With RPBE//r2SCAN+rVV10, we obtain for the removal of one surface atom as HfF(g) on F-adsorbed HfN(100) (θ = 14.7 F/nm², initially adsorbate-free surface) (surface unit cell of 0.81 nm²) (remark: not checked against measurements; a rebuilt layer, which a real surface needn't reach; an upper bound; r2SCAN+rVV10's magnetism here may be an artefact) a removal energy at the easiest site found, with any ligands taken from the surface of 6.24 eV.
Calculations on a Zn atom (bonded to 4 O; 2.40 Å from the defect) at interstitial H (charge +1; as a hydroxyl; nearest metals Zn at 2.4 Å, Zn at 2.4 Å, Zn at 2.5 Å, Zn at 2.5 Å and In at 3.0 Å) in amorphous indium-zinc oxide (1:3 In:Zn) with LAK on r2SCAN geometries (remark: such values missed their lab check; a learned potential made the glass; includes a lasting rearrangement of the glass; the sign means little, as η is near 1) yield a QCC C_Q for Zn-67 of 21.9 MHz.